Computed values

| formula | symmetry | method | result |
|---|---|---|---|
| Sc2CuZn3 | #25 | DFT (r2SCAN) | Bader partial charge averaged over Sc sites 1.54 e; Bader partial charge averaged over Cu sites -0.90 e; Bader partial charge averaged over Zn sites -0.73 e |
| EuPdIn | #189 | DFT (r2SCAN) | Bader partial charge averaged over Eu sites 1.28 e; Bader partial charge averaged over Pd sites -1.17 e; Bader partial charge averaged over In sites -0.11 e |
| FeNbSe2 | P21/c | r2SCAN+rVV10 | Bader partial charge averaged over Fe sites 0.35 e; Bader partial charge averaged over Nb sites 1.24 e; Bader partial charge averaged over Se sites -0.79 e |
| Mg3In4Ga | #139 | DFT (r2SCAN) | Bader partial charge averaged over Mg sites 1.42 e; Bader partial charge averaged over In sites -0.95 e; Bader partial charge averaged over Ga sites -0.49 e |
| Li3PaTi2Te6 | #12 | r2SCAN+rVV10 | Bader partial charge averaged over Li sites 0.90 e; Bader partial charge averaged over Pa sites 1.83 e; Bader partial charge averaged over Ti sites 1.35 e; Bader partial charge averaged over Te sites -1.20 e |
| Zr2NbIn | P4/mmm | DFT (r2SCAN) | Bader partial charge averaged over Zr sites 0.86 e; Bader partial charge averaged over Nb sites -0.48 e; Bader partial charge averaged over In sites -1.24 e |
| Y3CoZn | #2 | DFT (r2SCAN) | Bader partial charge averaged over Y sites 1.26 e; Bader partial charge averaged over Co sites -2.04 e; Bader partial charge averaged over Zn sites -1.74 e |
| Zr3Fe7ZnAl | #160 | DFT (r2SCAN) | Bader partial charge averaged over Zr sites 1.31 e; Bader partial charge averaged over Fe sites -0.56 e; Bader partial charge averaged over Zn sites -0.67 e; Bader partial charge averaged over Al sites 0.67 e |
| Cs2PaI2Br4 | C2/m | r2SCAN+rVV10 | Bader partial charge averaged over Cs sites 0.86 e; Bader partial charge averaged over Pa sites 2.24 e; Bader partial charge averaged over I sites -0.63 e; Bader partial charge averaged over Br sites -0.67 e |
| CaIr3Sn7 | #167 | DFT (r2SCAN) | Bader partial charge averaged over Ca sites 1.45 e; Bader partial charge averaged over Ir sites -1.33 e; Bader partial charge averaged over Sn sites 0.36 e |
| CsGd(SO4)2 | #155 | DFT (r2SCAN) | Bader partial charge averaged over Cs sites 0.93 e; Bader partial charge averaged over Gd sites 2.34 e; Bader partial charge averaged over S sites 4.10 e; Bader partial charge averaged over O sites -1.43 e |
| Sr2Pt3Al8 | #137 | DFT (r2SCAN) | Bader partial charge averaged over Sr sites 1.29 e; Bader partial charge averaged over Pt sites -4.30 e; Bader partial charge averaged over Al sites 1.29 e |
| A15 Nb3Ir | - | DFT (r2SCAN) | Bader partial charge averaged over Nb sites 0.76 e; Bader partial charge averaged over Ir sites -2.27 e |
| CaMg2Pt2 | #127 | DFT (r2SCAN) | Bader partial charge averaged over Ca sites 1.33 e; Bader partial charge averaged over Mg sites 1.57 e; Bader partial charge averaged over Pt sites -2.23 e |
| C7H10FN3O3S | P-1 | r2SCAN+rVV10 | Bader partial charge averaged over C sites 0.31 e; Bader partial charge averaged over H sites 0.34 e; Bader partial charge averaged over O sites -1.41 e; Bader partial charge averaged over N sites -1.34 e; Bader partial charge averaged over S sites 3.39 e; Bader partial charge averaged over F sites -0.69 e |
| Rb6BrCl5 | C2/m | r2SCAN+rVV10 | Bader partial charge averaged over Rb sites 0.85 e; Bader partial charge averaged over Br sites -0.83 e; Bader partial charge averaged over Cl sites -0.85 e |
| K2Be2Si6O15 | #36 | DFT (r2SCAN) | Bader partial charge averaged over K sites 0.89 e; Bader partial charge averaged over Be sites 1.77 e; Bader partial charge averaged over Si sites 3.35 e; Bader partial charge averaged over O sites -1.69 e |
| CoMnO4 | #2 | r2SCAN+U | Bader partial charge averaged over Co sites 1.73 e; Bader partial charge averaged over Mn sites 2.06 e; Bader partial charge averaged over O sites -0.95 e |
| KGa(SeO4)2 | C2/m | DFT (r2SCAN) | Bader partial charge averaged over K sites 0.91 e; Bader partial charge averaged over Ga sites 2.12 e; Bader partial charge averaged over Se sites 3.01 e; Bader partial charge averaged over O sites -1.13 e |
| C4H5O3F3 | #5 | r2SCAN+rVV10 | Bader partial charge averaged over C sites 1.04 e; Bader partial charge averaged over H sites 0.30 e; Bader partial charge averaged over O sites -1.21 e; Bader partial charge averaged over F sites -0.68 e |
| Mn3FeNb8O24 | P2 | r2SCAN+U | Bader partial charge averaged over Mn sites 1.63 e; Bader partial charge averaged over Fe sites 1.57 e; Bader partial charge averaged over Nb sites 2.84 e; Bader partial charge averaged over O sites -1.22 e |
| Rb2LaNpO6 | #225 | DFT (r2SCAN) | Bader partial charge averaged over Rb sites 0.85 e; Bader partial charge averaged over La sites 2.18 e; Bader partial charge averaged over Np sites 2.92 e; Bader partial charge averaged over O sites -1.13 e |
| V4MnFe | #12 | DFT (r2SCAN) | Bader partial charge averaged over V sites 0.40 e; Bader partial charge averaged over Mn sites -0.71 e; Bader partial charge averaged over Fe sites -0.90 e |
| SrYMnSe4 | P21/m | r2SCAN+rVV10 | Bader partial charge averaged over Sr sites 1.53 e; Bader partial charge averaged over Y sites 1.96 e; Bader partial charge averaged over Mn sites 1.01 e; Bader partial charge averaged over Se sites -1.12 e |
| MgSb3 | Cmcm | r2SCAN+rVV10 | Bader partial charge averaged over Mg sites 1.55 e; Bader partial charge averaged over Sb sites -0.52 e |
| ZnC4N6 | #62 | r2SCAN+rVV10 | Bader partial charge averaged over Zn sites 1.38 e; Bader partial charge averaged over C sites 1.86 e; Bader partial charge averaged over N sites -1.47 e |
| K4NiF6 | #167 | r2SCAN+U | Bader partial charge averaged over K sites 0.88 e; Bader partial charge averaged over Ni sites 1.44 e; Bader partial charge averaged over F sites -0.83 e |
| Ba2SrNpO6 | P21/c | r2SCAN+U | Bader partial charge averaged over Ba sites 1.58 e; Bader partial charge averaged over Sr sites 1.60 e; Bader partial charge averaged over Np sites 2.77 e; Bader partial charge averaged over O sites -1.26 e |
| C14H10CdN12S2 | #15 | r2SCAN+rVV10 | Bader partial charge averaged over Cd sites 1.28 e; Bader partial charge averaged over C sites 0.78 e; Bader partial charge averaged over N sites -1.15 e; Bader partial charge averaged over H sites 0.13 e; Bader partial charge averaged over S sites 0.17 e |
| ZrCuAl | #189 | DFT (r2SCAN) | Bader partial charge averaged over Zr sites 1.44 e; Bader partial charge averaged over Cu sites -2.23 e; Bader partial charge averaged over Al sites 0.79 e |
| Ba3InSe4Cl | #140 | r2SCAN+rVV10 | Bader partial charge averaged over Ba sites 1.49 e; Bader partial charge averaged over In sites 1.14 e; Bader partial charge averaged over Se sites -1.19 e; Bader partial charge averaged over Cl sites -0.84 e |
| Rb3P11 | #60 | r2SCAN+rVV10 | Bader partial charge averaged over Rb sites 0.81 e; Bader partial charge averaged over P sites -0.22 e |